[r2SCAN molecular dynamics] 4H-SiC(0001), with one OH on each top Si atom, recoil ejection of OH from the surface, kick along the outward normal to the group OH as a whole, which has 1 O-Si bond to the surface and whose O lies 0.41 Å below the highest atom, 0.98 nm² cell at 0 K, one trajectory after a recoil of 6.957 eV: magnetic moment enclosed by the atom-centred spheres of the OH at a simulation time of 6.34 fs = 0.00 μB, magnetic moment enclosed by the atom-centred spheres of the OH at a simulation time of 13.87 fs = 0.00 μB, magnetic moment enclosed by the atom-centred spheres of the OH at a simulation time of 22.73 fs = 0.38 μB, magnetic moment enclosed by the atom-centred spheres of the OH at a simulation time of 33.23 fs = 0.54 μB, magnetic moment enclosed by the atom-centred spheres of the OH at a simulation time of 46.73 fs = 0.64 μB, magnetic moment enclosed by the atom-centred spheres of the OH at a simulation time of 61.73 fs = 0.64 μB
[r2SCAN molecular dynamics] hydroxylated monoclinic HfO2(-111), with 2.3 terminal OH and 2.3 bridging OH per nm², recoil ejection of OH from the surface, 6.542 eV of recoil energy imparted along the outward normal to the entire OH moiety, attached via 1 O–Hf bond with its O lying 0.57 Å beneath the topmost atom, 1.31 nm² simulation cell, 0 K, single run: magnetic moment enclosed by the atom-centred spheres of the OH at a simulation time of 67.34 fs = 0.38 μB